Calculations on TmAgSn [P63mc] with r2SCAN yield a room-temperature resistivity of 28 μΩ·cm.
Calculations on Zr$_8$C$_5$N$_3$ [R$\bar{3}$m, rhombohedral] with r2SCAN yield a room-temperature resistivity of 14 μΩ·cm.
With r2SCAN, we obtain for hafnium germanide (HfGe$_2$) [Cmcm, orthorhombic] a room-temperature resistivity of 26 μΩ·cm. In experiments on it, the resistivity is 58.7 μΩ cm.
Calculations on titanium selenide (Ti$_3$Se) [Cmcm, orthorhombic] with r2SCAN yield a room-temperature resistivity of 87 μΩ·cm.
With PBEsol, we obtain for europium copper phosphide (EuCu$_4$P$_3$) [P4/mmm, tetragonal] a room-temperature resistivity of 16 μΩ·cm.
Calculations on CuAl2-type FeSn$_2$ with PBEsol yield a room-temperature resistivity of 35 μΩ·cm.
Calculations on scandium rhodium germanide (Sc$_4$Rh$_7$Ge$_6$) [Im$\bar{3}$m, cubic] with r2SCAN yield a room-temperature resistivity of 42 μΩ·cm.
With r2SCAN, we obtain for the Pd-Ag-Bi compound Pd$_2$AgBi [Fm$\bar{3}$m, cubic] a room-temperature resistivity of 23 μΩ·cm.
With r2SCAN, we obtain for Sc$_5$AsS$_4$ [Immm, orthorhombic] a room-temperature resistivity of 32 μΩ·cm.
With r2SCAN, we obtain for scandium oxide (Sc$_2$O) [I4$_1$/amd, tetragonal] a room-temperature resistivity of 53 μΩ·cm.
With r2SCAN, we obtain for BaMg2 [P63/mmc] a room-temperature resistivity of 56 μΩ·cm.
With r2SCAN, we obtain for the Sc-Ru-Zn-Ga compound Sc$_4$RuZnGa$_2$ [R$\bar{3}$m, rhombohedral] a room-temperature resistivity of 38 μΩ·cm.
Calculations on the Mg-Ni-Sn compound MgNi$_2$Sn [Fm$\bar{3}$m, cubic] with r2SCAN yield a room-temperature resistivity of 8 μΩ·cm.
Calculations on the Zr-Cu-Bi compound Zr$_6$CuBi$_2$ [P$\bar{6}$2m, hexagonal] with PBEsol + SOC yield a room-temperature resistivity of 68 μΩ·cm.
With r2SCAN, we obtain for magnesium rhodium zinc germanide (MgRh$_4$Zn$_2$Ge) [P4/mmm, tetragonal] a room-temperature resistivity of 4 μΩ·cm.
Calculations on YAgSn [P63mc] with r2SCAN yield a room-temperature resistivity of 32 μΩ·cm.